With r²SCAN, we obtain for Cu7Sn [Pmmn] (no spin) a mass density of 8.93 g/cm^3, a cohesion energy of 3.79 eV atom⁻¹ and a density of states at the Fermi level of 0.309 per eV per atom.